Cu3PdSr4 (Pmm2) was studied in r2SCAN, where its mean Sr Bader volume equals 23.1 Å³, its mean Pd Bader volume equals 36.2 Å³ and its mean Cu Bader volume equals 31.9 Å³. Within r2SCAN, Sr3ZnRu2O9 (P-3m1) is found to have a mean Sr Bader volume of 15.9 Å³, a mean Zn Bader volume of 7.8 Å³, a mean Ru Bader volume of 9.4 Å³ and a mean O Bader volume of 12.2 Å³. C4H14B5NO11 (P-1) was studied in r²SCAN+rVV10, where its mean C Bader volume equals 7.7 Å³, its mean H Bader volume equals 4.4 Å³, its mean B Bader volume equals 1.5 Å³, its mean O Bader volume equals 16.4 Å³ and its mean N Bader volume equals 10.6 Å³. Ag2NaSbCl6 (R3) was studied in r²SCAN+rVV10, where its mean Na Bader volume equals 9.2 Å³, its mean Ag Bader volume equals 20.4 Å³, its mean Sb Bader volume equals 18.9 Å³ and its mean Cl Bader volume equals 30.0 Å³. Within r²SCAN+U, CrMnRbF6 (P312) is found to have a mean Rb Bader volume of 27.1 Å³, a mean Mn Bader volume of 10.4 Å³, a mean Cr Bader volume of 7.5 Å³ and a mean F Bader volume of 16.1 Å³. La5Ge2As (I4/mcm) was studied in r2SCAN, where its mean La Bader volume equals 26.9 Å³, its mean Ge Bader volume equals 30.1 Å³ and its mean As Bader volume equals 35.0 Å³. Within r2SCAN, FeCrP (Pnma) is found to have a mean Cr Bader volume of 9.8 Å³, a mean Fe Bader volume of 10.3 Å³ and a mean P Bader volume of 14.3 Å³. Within r2SCAN, ZnCo2Cr (P4/mmm) is found to have a mean Cr Bader volume of 10.1 Å³, a mean Co Bader volume of 12.3 Å³ and a mean Zn Bader volume of 11.7 Å³. In9Cu4Sc11 (Cmmm) was studied in r2SCAN, where its mean Sc Bader volume equals 12.7 Å³, its mean Cu Bader volume equals 21.4 Å³ and its mean In Bader volume equals 29.5 Å³. Bi2Au9Sr (R-3m) was studied in r2SCAN, where its mean Sr Bader volume equals 18.8 Å³, its mean Au Bader volume equals 20.9 Å³ and its mean Bi Bader volume equals 25.3 Å³. Within r2SCAN, SnPdGe (F-43m) is found to have a mean Pd Bader volume of 19.9 Å³, a mean Sn Bader volume of 21.5 Å³ and a mean Ge Bader volume of 20.0 Å³. Mg3SrGeN4 (I41/a) was studied in r2SCAN, where its mean Sr Bader volume equals 17.0 Å³, its mean Mg Bader volume equals 5.3 Å³, its mean Ge Bader volume equals 9.4 Å³ and its mean N Bader volume equals 18.8 Å³. Within r²SCAN+U, PuAgNaBr6 (P-31c) is found to have a mean Na Bader volume of 9.5 Å³, a mean Ag Bader volume of 20.7 Å³, a mean Pu Bader volume of 19.4 Å³ and a mean Br Bader volume of 38.2 Å³. Within r2SCAN, Al2GaV5 (I4/mmm) is found to have a mean V Bader volume of 12.9 Å³, a mean Ga Bader volume of 17.4 Å³ and a mean Al Bader volume of 14.9 Å³. Within r2SCAN, Ta4Ti2C3As3 (C2/c) is found to have a mean Ti Bader volume of 9.0 Å³, a mean Ta Bader volume of 12.5 Å³, a mean C Bader volume of 12.4 Å³ and a mean As Bader volume of 20.3 Å³. Within r²SCAN+U, RhNiSr2O6 (Fm-3m) is found to have a mean Sr Bader volume of 15.7 Å³, a mean Ni Bader volume of 7.8 Å³, a mean Rh Bader volume of 9.2 Å³ and a mean O Bader volume of 11.9 Å³. Within r²SCAN+rVV10, C6H16Cl2GeP2 (C2/c) is found to have a mean Ge Bader volume of 23.6 Å³, a mean C Bader volume of 11.9 Å³, a mean P Bader volume of 11.2 Å³, a mean H Bader volume of 6.2 Å³ and a mean Cl Bader volume of 32.8 Å³. Within r2SCAN, SnPtMg (Pnma) is found to have a mean Mg Bader volume of 6.5 Å³, a mean Pt Bader volume of 30.1 Å³ and a mean Sn Bader volume of 22.1 Å³. Within r²SCAN+U, VHfO4 (P2/c) is found to have a mean Hf Bader volume of 9.6 Å³, a mean V Bader volume of 7.1 Å³ and a mean O Bader volume of 11.2 Å³. Within r2SCAN, Rb2BaAcF8 (I-4m2) is found to have a mean Rb Bader volume of 25.2 Å³, a mean Ba Bader volume of 24.4 Å³, a mean Ac Bader volume of 21.6 Å³ and a mean F Bader volume of 17.0 Å³. Within r²SCAN+rVV10, C12H16N2O4 (P-1) is found to have a mean C Bader volume of 8.7 Å³, a mean H Bader volume of 6.2 Å³, a mean O Bader volume of 15.0 Å³ and a mean N Bader volume of 10.4 Å³. Within r²SCAN+rVV10, C22H16Cd3N30S6 (P-1) is found to have a mean Cd Bader volume of 16.2 Å³, a mean C Bader volume of 9.3 Å³, a mean N Bader volume of 14.4 Å³, a mean H Bader volume of 5.5 Å³ and a mean S Bader volume of 31.2 Å³. Within r2SCAN, Sr4Ag3In (Pmm2) is found to have a mean Sr Bader volume of 23.8 Å³, a mean Ag Bader volume of 40.6 Å³ and a mean In Bader volume of 45.3 Å³. Within r²SCAN+U, double perovskite WNiCa2O6 is found to have a mean Ca Bader volume of 11.3 Å³, a mean Ni Bader volume of 8.7 Å³, a mean W Bader volume of 8.4 Å³ and a mean O Bader volume of 12.5 Å³.